DFT results

Compound	Symmetry	System	Functional	Remark	Result
SrCaMgP2	Cmc21	-	HSE06	-	calculated lowest direct bandgap 2.28 eV; calculated E_gap with SO coupling 2.09 eV
Nd4Cu2O7	C2/m, no. 12	point defect Vac_Cu	the study of a defect (r2SCAN, against HSE06's band edges, with one trapped carrier's self-interaction removed)	-	mid-gap defect formation energy in the most favourable chemical-potential limit -0.76 eV
InNbO3	R-3	gap: HSE06, wavelength: 589, thickness: 500	r2SCAN with independent particles and HSE06's gap, where absorption reaches 1 per μm	by direct transitions alone, 0.67 eV above the indirect gap	photon energy at α = 1 × 10⁴ cm⁻¹ 2.20 eV
PbTi2O6	C2/m	-	DD-r2SCANH with spin-orbit coupling	-	calculated band-gap energy 2.50 eV